Calculated properties

Within MACE-MPA-0 (machine-learned potential), the MgYNi2Si2 (10-10) surface (P-3m1) (17.4 Å thick) is found to have a surface formation energy of 1.84 J m⁻².
the Ti2WB2 (100) surface (P4/mbm) (9.0 Å thick) was studied in TM, where its computed E_g equals 0.00 eV.
A neutral La vacancy in LaRh2Cu4 (I4/mmm) (28-atom cell, from the pure elements) was studied in SevenNet-l3i5 (machine-learned potential), where its formation energy E_f equals 3.08 eV.
Bi_Te (site 3 of 6) in MgHg2Te3 (P3m1) (1 of 18 replaced) was studied in r2SCAN+D3(BJ) (remark: doubtful: the moment doesn't fit the electron count, so bands are partly filled on this k-mesh), where its M_tot per cell equals 0.527 μ_B and its maximum atom-resolved spin moment equals 0.091 μ_B.
Within r2SCAN+rVV10, the (001) surface of CsVSe2 (C2/c) (5.3 Å film) (remark: doubtful: it includes the strain energy of another functional's geometry) is found to have a surface formation energy of 0.53 J m⁻².
Within r2SCAN+D3(BJ)-ATM, a neutral Sn vacancy (next to 1 C) in Sn3Si3CGe5 (Cm) (36-atom cell) is found to have an electronic density of states near the Fermi level (within about 0.4 eV) of 0.185 states/eV per atom.
Zn substituting for Ni (12-fold site) in LaZrNi8B2 (P6/mmm) (1 in 24) was studied in DFT-r2SCAN, where its a-axis length equals 4.939 Å, its c equals 6.981 Å, its average distance from the dopant site to its 2 nearest neighbors equals 2.203 Å and its atomic volume change ΔΩ/Ω_0 equals 0.939 %.
A neutral vanadium-on-Sr antisite in SrAgVO4 (P2_1/m) (28-atom host supercell) was studied in rMS-RPBEl, where its maximum atom-resolved spin moment equals 1.612 μ_B.
Within SOGGA, Sb_Si in Cu2MnSiSe4 (I-42m) (1 of 4 replaced) is found to have a M_tot per cell of 19.02 μ_B and a maximum atom-resolved spin moment of 4.179 μ_B.
Within DFT-HSE06, Cu4ZnHgSn2Se4Te4 (Amm2) (remark: doubtful) is found to have a computed E_g of 0.22 eV.
Within BEEF-vdW, V_Hf (q = 0) (8-fold site) in Hf2STe3 (C2/m) (supercell size: 36 atoms, reference: pure elements) (remark: doubtful: it includes the strain energy of another functional's geometry) is found to have a formation energy E_f of 4.20 eV.
Within vdW-DF2, Ga_Pt (next to 3 Se and 3 Te) in Pt5Se6Te4 (P-3m1) (1 of 20 replaced) (remark: doubtful: it includes the strain energy of another functional's geometry) is found to have an energy of substitution of -0.21 eV.
Ag2MnCr2S6 (C2/m) was studied in DFT-PBEsol, where its volume per atom equals 19.7 Å3/atom.
Within DFT-HSE06, a neutral Te-on-Pb antisite (site 2 of 4) in Pb7SeTe6 (I4/mmm) (28-atom cell) is found to have a computed highest occupied to lowest unoccupied eigenvalue gap of 0.000 eV.
Within optB88-vdW, Ta6VRu (I4/mmm) is found to have an electronic density of states near the Fermi level (within about 0.4 eV) of 0.981 states/eV per atom.
the Y3MnAl3Ge2 (10-10) surface (P-62m) (6.0 Å thick) was studied in HISS (remark: not the ground state), where its magnetic moment per atom equals 0.45 μB per atom.